Ga2SrSiS6 in P1, No. 1
functional: r2SCAN+rVV10
highest piezoelectric coupling k² for thickness-longitudinal vibration: 23.2 %
piezoelectric coefficient e_33 along the direction of its maximum: 1.30 C/m²

Na2SiS3 in Cmc21, No. 36
functional: DFT (r2SCAN)
highest piezoelectric coupling k² for thickness-longitudinal vibration: 2.3 %
d_33,max: 6.4 pC/N
piezoelectric coefficient e_33 along the direction of its maximum: 0.30 C/m²
maximum e31,f: 0.19 C/m²
g_33,max: 91.4 mV m/N
maximum piezoelectric energy-harvesting FOM (e31,f)²/(ε_0ε_r): 0.5 GPa

K2ZnGeS4 in I-4
functional: DFT (r2SCAN)
highest piezoelectric coupling k² for thickness-longitudinal vibration: 6.1 %
piezoelectric coefficient e_33 along the direction of its maximum: 0.52 C/m²
maximum e31,f: 1.39 C/m²
maximum piezoelectric energy-harvesting FOM (e31,f)²/(ε_0ε_r): 17.5 GPa
hydrostatic piezoelectric coefficient d_h: 0.0 pC/N

Na2W4O13 in C2
functional: DFT (r2SCAN)
highest piezoelectric coupling k² for thickness-longitudinal vibration: 48.0 %
d_33,max: 35.6 pC/N
piezoelectric coefficient e_33 along the direction of its maximum: 6.08 C/m²
maximum e31,f: 2.38 C/m²
g_33,max: 85.2 mV m/N
maximum piezoelectric energy-harvesting FOM (e31,f)²/(ε_0ε_r): 15.4 GPa

CaCO3 (calcium carbonate) in R32, No. 155
functional: DFT (r2SCAN)
highest piezoelectric coupling k² for thickness-longitudinal vibration: 2.2 %
d_33,max: 18.3 pC/N
piezoelectric coefficient e_33 along the direction of its maximum: 0.47 C/m²
g_33,max: 190.9 mV m/N
hydrostatic piezoelectric coefficient d_h: 0.0 pC/N
max. piezoelectric shear coefficient d_shear: 54.1 pC/N

zinc indium oxide Zn3In2O6 in R3m, No. 160
functional: DFT (r2SCAN)
highest piezoelectric coupling k² for thickness-longitudinal vibration: 1.5 %
d_33,max: 3.9 pC/N
piezoelectric coefficient e_33 along the direction of its maximum: 0.74 C/m²
g_33,max: 23.0 mV m/N
hydrostatic piezoelectric coefficient d_h: 2.8 pC/N
max. piezoelectric shear coefficient d_shear: 3.9 pC/N

CsClO3 (cesium chlorate) in R3m, No. 160
functional: DFT (r2SCAN)
highest piezoelectric coupling k² for thickness-longitudinal vibration: 1.5 %
d_33,max: 6.3 pC/N
piezoelectric coefficient e_33 along the direction of its maximum: 0.14 C/m²
maximum e31,f: 0.07 C/m²
g_33,max: 133.0 mV m/N
maximum piezoelectric energy-harvesting FOM (e31,f)²/(ε_0ε_r): 0.1 GPa

langasite-type strontium gallium germanate
functional: DFT (r2SCAN)
highest piezoelectric coupling k² for thickness-longitudinal vibration: 0.9 %
d_33,max: 4.3 pC/N
piezoelectric coefficient e_33 along the direction of its maximum: 0.40 C/m²
maximum e31,f: 0.59 C/m²
g_33,max: 43.6 mV m/N
maximum piezoelectric energy-harvesting FOM (e31,f)²/(ε_0ε_r): 3.6 GPa

lanthanum zinc gallium oxide LaZnGaO4 in I-4, No. 82
functional: DFT (r2SCAN)
highest piezoelectric coupling k² for thickness-longitudinal vibration: 6.2 %
d_33,max: 17.1 pC/N
piezoelectric coefficient e_33 along the direction of its maximum: 1.19 C/m²
g_33,max: 95.9 mV m/N
hydrostatic piezoelectric coefficient d_h: 0.0 pC/N
max. piezoelectric shear coefficient d_shear: 34.1 pC/N

Li2HF in P3m1, No. 156
functional: DFT (r2SCAN)
highest piezoelectric coupling k² for thickness-longitudinal vibration: 26.5 %
d_33,max: 39.3 pC/N
piezoelectric coefficient e_33 along the direction of its maximum: 0.95 C/m²
maximum e31,f: 1.03 C/m²
g_33,max: 379.7 mV m/N
maximum piezoelectric energy-harvesting FOM (e31,f)²/(ε_0ε_r): 15.1 GPa

Ga2BaSiS6 in P1, No. 1
functional: r2SCAN+rVV10
highest piezoelectric coupling k² for thickness-longitudinal vibration: 2.5 %
d_33,max: 12.9 pC/N
piezoelectric coefficient e_33 along the direction of its maximum: 0.49 C/m²
g_33,max: 124.5 mV m/N
hydrostatic piezoelectric coefficient d_h: 5.0 pC/N
max. piezoelectric shear coefficient d_shear: 22.4 pC/N

MoO3 (molybdenum trioxide) in P31c, No. 159
functional: DFT (r2SCAN)
highest piezoelectric coupling k² for thickness-longitudinal vibration: 59.7 %
d_33,max: 56.2 pC/N
piezoelectric coefficient e_33 along the direction of its maximum: 2.57 C/m²
maximum e31,f: 3.56 C/m²
g_33,max: 237.0 mV m/N
maximum piezoelectric energy-harvesting FOM (e31,f)²/(ε_0ε_r): 58.6 GPa

carbon nitride imide (C2HN3)
functional: DFT (r2SCAN)
highest piezoelectric coupling k² for thickness-longitudinal vibration: 4.6 %
d_33,max: 2.4 pC/N
piezoelectric coefficient e_33 along the direction of its maximum: 1.54 C/m²
g_33,max: 31.0 mV m/N
hydrostatic piezoelectric coefficient d_h: 2.1 pC/N
max. piezoelectric shear coefficient d_shear: 4.4 pC/N

Zr3GeO8 in I-42m
functional: DFT (r2SCAN)
highest piezoelectric coupling k² for thickness-longitudinal vibration: 6.1 %
d_33,max: 31.6 pC/N
piezoelectric coefficient e_33 along the direction of its maximum: 1.96 C/m²
maximum e31,f: 3.98 C/m²
g_33,max: 104.1 mV m/N
maximum piezoelectric energy-harvesting FOM (e31,f)²/(ε_0ε_r): 56.5 GPa

zinc blende lithium fluoride
functional: r2SCAN+rVV10
highest piezoelectric coupling k² for thickness-longitudinal vibration: 8.9 %
d_33,max: 8.4 pC/N
piezoelectric coefficient e_33 along the direction of its maximum: 0.62 C/m²
g_33,max: 193.4 mV m/N
hydrostatic piezoelectric coefficient d_h: 0.0 pC/N
max. piezoelectric shear coefficient d_shear: 14.6 pC/N

chalcopyrite lithium indium telluride in I-42d, No. 122
functional: DFT (r2SCAN)
highest piezoelectric coupling k² for thickness-longitudinal vibration: 0.1 %
d_33,max: 1.6 pC/N
piezoelectric coefficient e_33 along the direction of its maximum: 0.05 C/m²
maximum e31,f: 0.05 C/m²
g_33,max: 19.4 mV m/N
maximum piezoelectric energy-harvesting FOM (e31,f)²/(ε_0ε_r): 0.0 GPa